r2SCAN+U run on Ta₃W(PO₄)₆ in R3 finished: electrons per atom (filled shells, Ta 5d) = 2.3, band centre from the valence band top (filled shells, Ta 5d) = -7.25 eV, electrons per atom (filled shells, W 5d) = 3.9, band centre from the valence band top (filled shells, W 5d) = -2.53 eV, electrons per atom (filled shells, P 3p) = 1.0, band centre from the valence band top (filled shells, P 3p) = -7.76 eV
r²SCAN run on BaPdIn2Sn in I4mm finished: plasma frequency = 5.06 eV, rms Fermi velocity = 8.09 ×10⁵ m/s, resistivity times mean free path = 15.9 ×10⁻¹⁶ Ω m², lowest plasma frequency = 4.64 eV, highest plasma frequency = 5.25 eV, resistivity times mean free path along best axis = 14.4 ×10⁻¹⁶ Ω m²
r²SCAN run on La₂ScInO₆ in P2₁/c finished: theoretical least direct gap slope with log volume = -1.48 eV, hydrostatic bulk modulus = 163 GPa
r2SCAN+U+rVV10 run on Rb₂VCl₄ in I4/mmm finished: largest spin moment within a sphere = 2.48 μB